Calculations on AgCuCdSiS4 [I-4] with HSE06 hybrid DFT yield a theoretical min. direct gap of 2.12 eV and a theoretical band gap including spin-orbit coupling of 2.09 eV. With r2SCAN meta-GGA, we obtain for FeNi2ZnN [P4/mmm] a n(Fe 3d) per atom summed over filled states of 6.7, a normalized first moment of the occupied Fe 3d projected density of states about E_F of -2.78 eV, a n(Ni 3d) per atom summed over filled states of 8.8, a normalized first moment of the occupied Ni 3d projected density of states about E_F of -1.91 eV, a n(Zn 3d) per atom summed over filled states of 10 and a normalized first moment of the occupied Zn 3d projected density of states about E_F of -7.37 eV. Calculations on BaScMg4 [F-43m] with r2SCAN meta-GGA yield a DOS at E_F of 0.68 per eV per atom. Calculations on K3NpSn2Se6 [C2/m] with r2SCAN+rVV10 yield an EFG V_zz (Sn) of -0.57 ×10²¹ V/m² and a η of the EFG at Sn of 0.14. With r2SCAN meta-GGA, we obtain for CaPt₅Sn₂ [No. 71] a Ca 3d partial density of states at the Fermi level per eV per Ca atom of 0.26, a Pt 5d partial density of states at the Fermi level per eV per Pt atom of 0.28, a Sn 5s partial density of states at the Fermi level per eV per Sn atom of 0.053 and a Sn 5p partial density of states at the Fermi level per eV per Sn atom of 0.33. With r2SCAN meta-GGA, we obtain for Cs₂Cu₃ZrF₁₂ [No. 11] a bandgap pressure coefficient α_P of -63.7 meV/GPa, a theoretical change in band gap per unit volumetric strain of 2.78 eV, a theoretical hydrostatic deformation potential of the lowest direct gap (dE/d ln V) of 2.93 eV, a fractional change in magnetic moment per fractional change in volume of 0.00 and a bulk modulus of 43.7 GPa. Calculations on ZrNi2Ga3 [P6/mmm] with r2SCAN meta-GGA yield a C11 of 249 GPa, a C12 of 99.6 GPa, a C13 of 96.2 GPa, a C33 of 308 GPa and a C44 of 95.1 GPa. With r2SCAN+U, we obtain for V₃BO₆ [No. 62] a depth of the opposite-spin VBM below the overall VBM of 2.78 eV and a spin splitting between the conduction band edges of 1.40 eV. With r2SCAN meta-GGA, we obtain for YRuRh [No. 74] a Bader partial charge averaged over Y sites of 1.64 e, a Bader partial charge averaged over Ru sites of -0.69 e and a Bader partial charge averaged over Rh sites of -0.95 e. With r2SCAN+rVV10, we obtain for KMgInI₄ [No. 11] a V/N of 40.8 Å3/atom. Calculations on TaRu₅Ga₄ [No. 123] with r2SCAN meta-GGA yield a density of states at the Fermi level with spin-orbit coupling of 0.56 per eV per atom. With r2SCAN meta-GGA, we obtain for Ni₈AlP₂ [No. 71] a bandwidth of hyperbolic dispersion of 0.00 eV and an interband ε_2 averaged over 800–2500 nm of 48. Calculations on HfPd₆Au₂ [No. 12] with r2SCAN meta-GGA yield a density of states at the Fermi level with spin-orbit coupling of 0.34 per eV per atom. Calculations on Y2SbAs [P63/mmc] with r2SCAN+rVV10 yield a B_0 of 74 GPa. With HSE06 hybrid DFT, we obtain for Rb2Pb(CO3)2 [R-3m] a theoretical min. direct gap of 5.09 eV, a theoretical band gap including spin-orbit coupling of 4.57 eV and a theoretical minimum vertical band gap in the presence of SOC of 4.73 eV. With r2SCAN+U, we obtain for RbW₃Cl₉ [No. 147] an effective mass of conduction electrons within the a–b plane of 27 m₀ and an effective electron mass in the c direction of 14 m₀. Calculations on ScGa2Sn [P4/mmm] with r2SCAN meta-GGA yield an EFG V_zz (Sc) of -0.72 ×10²¹ V/m², a η of the EFG at Sc of 0.00, a magnitude of e²qQ/h at the Sc site of 3.85 MHz, a position of the highest-frequency peak in the scandium NQR spectrum of 0.825 MHz, an EFG V_zz (Ga) of 6.10 ×10²¹ V/m² and a η of the EFG at Ga of 0.20. Calculations on scandium monogermanide (ScGe) [No. 63] with r2SCAN meta-GGA yield a n(Sc 3d) per atom summed over filled states of 1.9, a normalized first moment of the occupied Sc 3d projected density of states about E_F of -1.83 eV, a n(Ge 4s) per atom summed over filled states of 1.4, a normalized first moment of the occupied Ge 4s projected density of states about E_F of -8.98 eV, a n(Ge 4p) per atom summed over filled states of 3.1 and a normalized first moment of the occupied Ge 4p projected density of states about E_F of -3.11 eV. With r2SCAN+rVV10, we obtain for In₅Sn₂Bi₄ [No. 10] a worst-axis resistivity scaling figure of merit ρ_0 × λ of 36.7 ×10⁻¹⁶ Ω m². Calculations on C₇H₁₅BrN₂O [No. 4] with r2SCAN+rVV10 yield a m_e* at 11° from the (100) plane normal of 2.3 m₀, an electron mass 11° off the c-axis of 3.0 m₀ and an electron effective mass along b of 4.3 m₀. With r2SCAN meta-GGA, we obtain for Mg2Pd8As [P4/mmm] an unscreened intraband plasma energy of 4.57 eV, an unscreened plasma energy (minimum over polarisation directions) of 4.39 eV, a −Re(ε)/Im(ε) at a wavelength of 633 nm of 0.33, an opaque-surface solar absorptance α_sol of 37 %, a light transmittance τ_v of a 10 nm layer of 24 % and a bandwidth of hyperbolic dispersion of 0.00 eV. Calculations on LiAl₅Se₈ [No. 111] with r2SCAN+rVV10 yield an average Bader volume per Li atom of 3.7 Å^3, an average Bader volume per Al atom of 6.4 Å^3 and an average Bader volume per Se atom of 37.7 Å^3. With r2SCAN meta-GGA, we obtain for Ca3AuO [Pm-3m] an interband ε_2 averaged over 800–2500 nm of 15. With r2SCAN meta-GGA, we obtain for CsTl₂CdF₅ [No. 71] a n(Cd 4d) per atom summed over filled states of 9.9, a normalized first moment of the occupied Cd 4d projected density of states about the VBM of -5.80 eV, a n(F 2p) per atom summed over filled states of 5.7 and a normalized first moment of the occupied F 2p projected density of states about the VBM of -2.40 eV.